Simulation summary

Calculations on O_i in a-InGaZnO4 (quench rate 270 K/ps) (at a site where it rests at charge 0 as a peroxide ion, with O bonded to Ga at 2.05 Å, and O bonded to Zn at 1.98 Å, In at 2.28 Å, In at 2.29 Å) with r²SCAN (remark: a learned potential made the glass; not checked against measurements, and a related check on crystals missed; the RPA puts such levels lower in energy; one site in one model; includes a lasting rearrangement of the glass) yield a (−2/0) transition level below the conduction band of 0.98 eV.

Calculations on the gas-phase reaction P(OiPr)3 + NH3 → P(NH2)(OiPr)2 + iPrOH with PBE0-D3(BJ) (remark: not checked against measurements) yield a ΔrH(298 K) of 38.7 kJ/mol and a ΔS(298 K, 1 bar) for the reaction of 39 J/(mol K).

With PBEsol ΔSCF on r2SCAN+rVV10 geometries, we obtain for a surface O atom (bonded to H, and to Al of the adsorbate; 0.4 Å below the adsorbate-free surface's top heavy atom) beside reacted AlMe3 (split into C2H7AlO (with OH from the slab, on O) and CH3 (on Si)) on Si(100)-2×1 surface saturated with H–Si–Si–OH dimers, all oriented the same way within a row (surface concentration Γ = 0.85 nm⁻²) (remark: its lab check passed, but had no case like this; other products may be lower) an O 1s core-electron binding energy (CEBE) from the adsorbate-free substrate's vacuum level on a scale anchored to one measured line of 535.38 eV.

Calculations on the reaction Ti(N(CH3)2)3Cp(g) + 15/4 [AlH(CH3)2]2(g) → TiAl(s) + 13/2 Al(CH3)3(g) + 3 HCN(g) + 7/2 CH4(g) with CCSD(T) with measured sublimation enthalpies and rev-vdW-DF2's formation energy of the solid yield a ΔH_r at 298 K of 3.65 eV.

With rev-vdW-DF2//r2SCAN+rVV10, we obtain for NH3 adsorbed on bare monoclinic WO3(001) (coverage 0.92 per nm², intact) an adsorption energy (negative if bound) of -1.42 eV.

Calculations on the H_i–C_N complex in β-Si3N4 [P63/m] (charge -1, spin 1/2, on the N site with 3 Si at a mean 1.74 Å, about Cs symmetry, nucleus: N with 3 Si at 1.71 to 1.74 Å, 1.74 Å from the atom with the most spin, mean of 2 alike, the lower in isotropic coupling's size of 2 such) with PBEsol on HSE06 geometries (remark: this charge is never the stable one) yield an isotropic part of the nitrogen-14 hyperfine tensor of 12.0 MHz, a ¹⁴N anisotropic hyperfine constant b (A∥ = a + 2b) of 0.93 MHz, an e²Qq/h (¹⁴N) of -2.18 MHz and a net unpaired spin inside the atomic Voronoi polyhedron of 0.039 electrons.

With HSE06, we obtain for Cr_i in 3C-SiC (remark: a lower state may be missing; less sure for a partly filled d or f shell; this method missed its lab check) a (+1/+2) double donor level above the valence band of 0.72 eV and a (+1/+2) double donor level below the conduction band of 1.51 eV.

With harmonic transition-state theory on r2SCAN+rVV10//rev-vdW-DF2, we obtain for the reaction SiH2Cl* → SiH2* + Cl* on Si-terminated TiSi(210) (axes b < c < a) (remark: the same calculation in rev-vdW-DF2 missed its lab check on barriers) a log10 k_f(200 °C) in s⁻¹ of 12.0, a log10 k_f(300 °C) in s⁻¹ of 12.1, a log10 k_f(400 °C) in s⁻¹ of 12.2 and a log10 of the site-normalized backward rate constant in s⁻¹ at unit coverages, 300 °C of 10.4.

Calculations on the gas-phase dissociation InCp → In + Cp with ωB97M-V//ωB97X-D3(BJ) (remark: not checked against measurements) yield a bond dissociation energy at 0 K of 3.16 eV.

Calculations on [La(H3SiO4)(H2O)7]²⁺ dissolved in water (square antiprismatic, singlet, ligand bound by 1 O, protonated at O ×3; ligand, in any protonation state: silicate) with ωB97M-V/SMD//B3LYP-D4 with no outer waters yield a La–ligand Wiberg bond order (O donor) of 0.50, a WBI_min(La–OH2) of 0.23 and a max Wiberg BO for La–aqua bonds of 0.26.

With PBEsol, we obtain for Be-substituted rocksalt MgO (2 Be_Mg per 16-f.u. cell) (one special quasirandom structure, (111) epitaxial film, biaxial misfit strain -2%, P1) (remark: not checked against measurements) an ω_min of the optical phonons at Γ (32-atom cell, nonanalytic term excluded) of 199 1/cm and a max. optical phonon freq. at Γ (32-atom cell, no NAC) of 813 1/cm.

With r2SCAN+rVV10, we obtain for cation–anion codoped Pca2₁ ZrO2 (Sc on 6.25% of cation sites, F on 3.12% of anion sites) (zero stress, single Zr30Sc2O62F2 SQS, homogeneous polarization switching via Pbcm, O ions crossing the cation planes) a volume per cation at the transition state of 33.11 Å3 and a calculated VBM–CBM gap (at the transition state) of 4.51 eV.

Calculations on the reaction Cu(iPr-amd)* → Cu* + iPr-amd* on Al-terminated θ-CuAl2(001) precovered with 3.8 CH3 per nm² (1.83 nm² cell, iPr-amd: N,N'-diisopropylacetamidinate) with r2SCAN+rVV10//rev-vdW-DF2 (remark: the same calculation in rev-vdW-DF2 missed its lab check on clean surfaces' barriers; the surface itself rearranges; the layer rearranges into a lower form than its reference; the search may have missed a lower arrangement of the layer) yield an activation barrier relative to the adsorbed reactant of 0.88 eV, a transition-state energy referenced to the vapor-phase reactant of -4.15 eV and a ΔE_TS relative to the clean surface (gas-phase reference for both) of -0.22 eV.

Calculations on an O atom (neighbours Ga at 1.91 Å (which has 4 O), Zn at 1.99 Å (4 O), Zn at 2.09 Å (4 O), In at 2.24 Å (5 O); 2.89 Å from the defect) at an O vacancy (charge +1; the missing O was bonded to 2 In and 2 Zn; nearest metals Zn at 2.2 Å, In at 2.2 Å, In at 2.3 Å, Zn at 2.5 Å and Zn at 3.5 Å) in a-InGaZnO (In:Ga:Zn = 2:1:1) with r²SCAN (remark: a learned potential made the glass; it may ionize in a larger cell; this form is never the stable one in HSE06) yield a site-projected s spin magnetisation (PAW sphere) of 0.006 electrons and a p-projected spin density integrated over the atomic PAW sphere of 0.031 electrons.

Calculations on the reaction Al(acac)(CH3)* → Al(acac)* + CH3* on Al/Sc-terminated Al3Sc(111) (acac: acetylacetonate) with harmonic transition-state theory on optB88-vdW//rev-vdW-DF2 (remark: the same calculation in rev-vdW-DF2 missed its lab check on barriers) yield a log10 k_f(200 °C) in s⁻¹ of 0.5, a log10 k_f(300 °C) in s⁻¹ of 2.8, a log10 k_f(400 °C) in s⁻¹ of 4.3 and a log10 of the site-normalized backward rate constant in s⁻¹ at unit coverages, 300 °C of 7.7.

With r2SCAN-D4//ωB97X-D3(BJ), we obtain for the gas-phase dissociative ionization e⁻ + SnCl4(py) → SnCl3(py) + Cl⁺ + 2 e⁻ (py: pyridine) (remark: not checked against measurements) a minimum energy thermochemically required for the reaction at 0 K of 16.32 eV.

With r2SCAN+rVV10, we obtain for (cyclopentadienyl)trimethoxohafnium adsorbed on a full inhibitor layer of acetic acid (bound by AcOH + OH* → C2H3O2* + H2O; 3.4 per nm²), less one molecule per cell, on amorphous SiO2 with 4.1 OH/nm² (1.45 nm² periodic slab model) (remark: one patch of a glass that a learned potential made; the slab has a lower form) a shortest Hf–O distance between the molecule and an inhibitor (Hf in the molecule, O in the inhibitor) of 2.38 Å, a d(Hf_ads–O_surf), shortest of 2.37 Å, a d(O_ads–Si_surf), shortest of 1.80 Å, a height of the precursor's Hf relative to the undisturbed layer's topmost non-H atom of -0.7 Å and a net Bader charge of the adsorbed molecule of 0.00 e.

With r²SCAN, we obtain for As_Al in AlAs (aluminum arsenide) (charge +2, atom: Al with 4 As at 2.44 to 2.52 Å, 4.1 Å from the defect) a QTAIM atomic charge of Al in the ground state of 1.98 e and an Al Bader charge variation ΔQ with respect to the perfect lattice of -0.01 e.

Calculations on Ag_3 on bare Ge(100)-p(2×2) featuring buckled surface dimers, no passivation (lowest total energy among the structures sampled, no cluster-surface reaction) with r2SCAN+rVV10 (remark: this method missed its lab check; may include a change of the surface itself) yield a binding energy per atom relative to isolated adatoms (positive = bound) of 0.28 eV, an energy per atom above the bulk-metal reference of 0.58 eV and a binding energy per atom relative to free atoms (positive = bound) of 2.59 eV.

With r2SCAN+rVV10//rev-vdW-DF2, we obtain for SiI4 on the Si-terminated (110) surface of Mo3Si (remark: the same calculation in rev-vdW-DF2 missed its lab check; some starts fell apart, so it may be short-lived) an adsorption energy E_ads (negative = bound) of -2.46 eV and a formation energy referenced to gas-phase HI, SiH4 and H2 of -5.22 eV.

With transition-state theory on HSE06-D3(BJ)//r2SCAN+rVV10, we obtain for the reaction O-H* + SiMe3Cl → O-SiMe3* + HCl (first ligand exchange) on hydroxylated m-HfO2(-111), OH_t = 2.3 nm⁻² and OH_br = 2.3 nm⁻² (t = terminal, br = bridging) (1.31 nm² simulation cell) (remark: r2SCAN+rVV10 missed its lab check on barriers; a lower path may exist; the saddle may be that of another motion) a decadic logarithm of the kinetic constant in 1/s for an intermediate crossing the barrier at 100 °C of -0.6, a decadic logarithm of the kinetic constant in 1/s for an intermediate crossing the barrier at 200 °C of 2.3, a decadic logarithm of the kinetic constant in 1/s for an intermediate crossing the barrier at 300 °C of 4.2 and a decadic logarithm of the kinetic constant in 1/s for an intermediate crossing the barrier at 400 °C of 5.5.

With r²SCAN, we obtain for an O atom (bonded to 1 In and 2 Ga; 3.90 Å from the defect) at an O vacancy holding one H (charge -1; as H on metal; the missing O was bonded to 1 Ga and 3 Zn; nearest metals Zn at 1.7 Å, Zn at 1.8 Å, Zn at 2.3 Å, Ga at 2.8 Å and In at 3.5 Å) in a-InGaZnO (In:Ga:Zn = 1:2:1) (remark: such values missed their lab check; a learned potential made the glass; metals trap two of the electrons, and in HSE06 such forms are almost never as stable as charge +1) a C_Q (e²qQ/h) of ¹⁷O of 4.57 MHz and a quadrupolar asymmetry of 0.55.

Calculations on gaseous TiMe4 (name: tetramethyltitanium) with binary-encounter-Bethe (BEB) theory on Hartree-Fock orbitals with an ωB97M-V threshold (remark: not checked against measurements; Hartree-Fock's electronic state may differ from DFT's) yield a total cross section for ionization by electron impact at 10 eV of 0.168 Å², a total cross section for ionization by electron impact at 12 eV of 0.989 Å², a total cross section for ionization by electron impact at 15 eV of 2.51 Å², a total cross section for ionization by electron impact at 20 eV of 6.52 Å², a total cross section for ionization by electron impact at 30 eV of 11.8 Å² and a total cross section for ionization by electron impact at 50 eV of 15.8 Å².

Calculations on ZrMoP [P-62m] (r2SCAN structure) with LAK + Boltzmann transport with a constant mean free path (remark: the same calculation in r2SCAN missed its lab check; the mean Hall coefficient's sign depends on the scattering that is assumed; so anisotropic that a polycrystal's value can lie far from the mean) yield a low-field Hall coefficient R_0 for H ∥ a at T = 295 K of 4.43 ×10⁻¹⁰ m³/C, a 295 K low-field ordinary Hall coefficient (B along c, electrons negative, holes positive) of -6.18 ×10⁻¹⁰ m³/C and an ordinary Hall effect (OHE) coefficient averaged over orientations at 295 K (weak field, negative for electrons) of 0.896 ×10⁻¹⁰ m³/C.

With harmonic transition-state theory on r2SCAN+rVV10//rev-vdW-DF2, we obtain for the reaction SiClN(C(CH3)(NCH3))(CH3)* → Me-amd* + SiCl* on Sc/Si-terminated ScSi(010) (axes c < a < b) (Me-amd: N,N'-dimethylacetamidinate) (remark: the same calculation in rev-vdW-DF2 missed its lab check on barriers; the program warned about an electronic state; a bond is so stretched that an adsorbate may be little more than its pieces; the barrier may be far too high, as the path may not begin at the reactant's lowest pose; no saddle was found on the path; further bonds break past the saddle) a log10 of the site-normalized backward rate constant in s⁻¹ at unit coverages, 300 °C of -3.9.

Calculations on gaseous NiCl2(NHMe2) (name: dichloro(dimethylamine)nickel) with ωB97M-V without VV10//ωB97X-D3(BJ) (remark: not checked against measurements) yield an orientationally averaged static electronic polarizability of 13.5 Å3.

With r²SCAN, we obtain for H at the coincidence boundary between Ir (111) and Ti (0001) (ground-state site, 1 solute atom / 1.02 nm², 16:13 surface-cell match, in-plane rotation 13.9°, strain in Ti 2.7% and 2.7%) (remark: an idealized interface, with no sites tried inside the Ti; the interface's composition is only metastable; a lower structure may exist) a distance from the H solute to the nearest Ti atom of 1.85 Å, a local magnetic moment of the H solute from Hirshfeld analysis of 0.00 μB and a site volume of the H solute from Voronoi tessellation of 10.8 Å3.

With PBEsol on HSE06 geometries, we obtain for Fe_Ga in monoclinic Ga2O3 (charge +1, spin 2, on the Ga site with 6 O at a mean 2.00 Å, about C1 symmetry, nucleus: Fe with 6 O at 1.84 to 2.16 Å, part of the defect and with the most spin) (remark: the ground state is unsure) a net unpaired spin inside the atomic Voronoi polyhedron of 3.198 electrons.

With HSE06 ΔSCF on r2SCAN geometries, we obtain for Ti_Zn in ZnO (zinc oxide) (charge +2, atom: Zn with 4 O at 1.94 to 2.10 Å, 3.3 Å from the defect) (remark: such values missed their lab check, which had only other elements) a Zn 2p XPS chemical shift relative to the defect-free host of 1.07 eV.

Calculations on layered hexagonal GaN doped with 8.33 cat% Sc, held flat (ε_xx = ε_yy = +2% referred to the wurtzite phase's (0001) plane, one SQS realization, Ga44Sc4N48) with r²SCAN (remark: not checked against measurements) yield a ΔE vs. wurtzite film of 415.7 meV per formula unit.

Calculations on wurtzite GaN with 4.17% B on the cation sublattice ((0001) epitaxial film, biaxial strain of +3%, alloy modelled by one Ga46B2N48 SQS, spatially uniform P reversal passing through hexagonal BN-like layers) with HSE06 on r2SCAN+rVV10 geometries yield a calculated VBM–CBM gap (at the transition state) of 2.97 eV.

Calculations on Pb on W's site in 2H-WS2 [P63/mmc] (in the growth that favours it most, with chemical potentials relative to the elements of -1.34 eV for Pb and -2.74 eV for W) with r2SCAN+rVV10 with HSE06 band edges (remark: the defect may not keep this charge in a larger cell; not checked against measurements) yield a formation energy at the VBM for charge state -4 of 11.11 eV.